Calculated properties

## gaseous MoSF3⁻, triplet, anion of: trifluorosulfidomolybdenum
ωB97X-D3(BJ) results
max. bond angle F-Mo-S: 118 degrees

## gaseous MoF5(SH), name: pentafluoro(sulfanyl)molybdenum
ωB97X-D3(BJ) results
max. bond angle F-Mo-S: 165 degrees